compound & space group & case & measured & theory & result \\
\hline
ScMg$_5$Au$_4$ & P4/m, #83 & - & - & DFT (r2SCAN) & D$_{calc}$ 8.52 g/cm³; energy relative to competing phases 45 meV atom⁻¹; cohesive energy per atom 3.20 eV per atom; density of states at the Fermi level 0.33 per eV per atom \\
CrWMo$_2$O$_6$ & R3, #146 & - & - & r²SCAN+U & D$_{calc}$ 7.62 g/cm³; energy relative to competing phases 89 meV atom⁻¹ \\
LiRhTiO$_4$ & Ima2, #46 & spin polarisation off & LiRhTiO4 (spinel, Fd-3m): density 4.94 g/cm³ (X-ray) & DFT (r2SCAN) & D$_{calc}$ 4.99 g/cm³; cohesive energy per atom 5.55 eV per atom \\
GdHBr & R3m, #160 & - & - & r²SCAN+rVV10 & D$_{calc}$ 6.58 g/cm³; energy relative to competing phases 261 meV atom⁻¹; cohesive energy per atom 3.86 eV per atom \\